Calculated properties

TiSi2C3 (P3m1) / PET-OMAD-S+D3(BJ) (machine-learned potential) / stiffness matrix element C44 33.46 GPa / Hill-averaged Poisson ratio 0.324 / longitudinal sound velocity vl (polycrystalline) 9.238 km s⁻¹ / transverse sound velocity vt of the polycrystalline aggregate 4.715 km s⁻¹ / ΘD (elastic) 707.8 K
CaAu2AgZn2 (P-3m1), -2% biaxial strain in the (0001) plane / HSE06 / DOS within ~0.2 eV of EF 0.329 states/eV per atom / strain energy 8.547 meV per atom / average of the two in-plane principal stresses (tension taken as positive) -3.631 GPa
Rb2LiBi intermetallic (Cmcm) / r²SCAN / cell volume per atom 41.6 Å³ per atom
indium gallium phosphide (InGa2P3) (I-4m2), +1.2% (001) biaxial strain / HSE06 / cell volume per atom 22.3 Å³ per atom
scandium indium selenide (ScInSe2) (P6_3/mmc), lattice fixed to that of ScInS2 / MACE-MPA-0 (machine-learned potential) (remark: without LO-TO splitting) / maximum zone-center phonon frequency (no LO-TO splitting) 285 cm-1
NaPH2 (Imm2) / GW (G0W0 from r2SCAN) / theoretical bandgap energy 3.86 eV
ordered Si0.5Ge0.5 (Pmma), external pressure of 3 GPa / HSE06 / theoretical bandgap energy 0.89 eV [lab value: Si0.5Ge0.5 (alloy, amorphous): optical gap = 1.45 eV (film, hydrogenated a-Si,Ge:H, about 50 at.% Ge, glow discharge, Tauc plot)]
Ag2ZnSiO4 (Pc), -3% (001) biaxial strain / revPBE0 / theoretical bandgap energy 2.97 eV
Ti3SeO5 (P31m) / GFN1-xTB (tight binding) (remark: doubtful: it relaxed to a cell whose proportions differ from the given one's by over 8%) / CBM effective mass 3.49 m_0
ordered Cd0.625Hg0.375S (P3m1) / HSE06 / theoretical bandgap energy 1.23 eV
hexagonal magnesium boron nitride, under uniaxial strain of -1.5% in the [1-100] direction / SCAN0 / theoretical direct gap Eg,dir 3.391 eV
Sc2AsS (P6_3/mmc) / rev-vdW-DF2 / DOS within ~0.2 eV of EF 0.468 states/eV per atom
YHfZr2 intermetallic (Cmmm) / r²SCAN / formation energy per atom 0.17 eV atom⁻¹
rubidium sodium scandium sulfide (RbNaSc2S4) (P-6m2) / GGA-PBEsol / compression modulus 54 GPa
Hf4IrAu intermetallic (P4/mmm), under uniaxial strain of +2% in the [001] direction / r2SCAN-L / DOS within ~0.2 eV of EF 0.508 states/eV per atom / strain energy 2.493 meV per atom / uniaxial stress (tension positive) 1.946 GPa
MgZn3SeTe3 (R3m) / r²SCAN (remark: without LO-TO splitting) / maximum zone-center phonon frequency (no LO-TO splitting) 268 cm-1
half-Heusler LiAlSn (F-43m) / r²SCAN / theoretical direct gap Eg,dir 1.571 eV
WZnAl2 intermetallic (I4/mmm) / HSE06 / stiffness matrix element C33 360.8 GPa / stiffness matrix element C44 119.1 GPa / Hill-averaged Poisson ratio 0.201 / longitudinal sound velocity vl (polycrystalline) 6.147 km s⁻¹ / transverse sound velocity vt of the polycrystalline aggregate 3.760 km s⁻¹ / ΘD (elastic) 505.0 K
iron aluminum silicide (Fe3AlSi2) (P4/mmm) / GGA-PBEsol / cell volume per atom 10.6 Å³ per atom
Ga4AlBP6 (P3m1) / GGA-PBEsol (remark: without LO-TO splitting) / maximum zone-center phonon frequency (no LO-TO splitting) 717 cm-1
MoIr2Cu intermetallic (P4/mmm) / HSEsol / compression modulus 296 GPa
Sr8RuIr3 intermetallic (Pm-3m), under uniaxial strain of -1% in the [111] direction / r²SCAN / cell volume per atom 31.3 Å³ per atom
Ta2PtAl3 (R-3m) / r²SCAN / formation energy per atom -0.68 eV atom⁻¹
ordered Hf0.5Zr0.5S2 (P-3m1), (0001) in-plane biaxial strain of +2.25%, no out-of-plane cell relaxation / LDA / strain energy 10.38 meV per atom / average of the two in-plane principal stresses (tension taken as positive) 3.636 GPa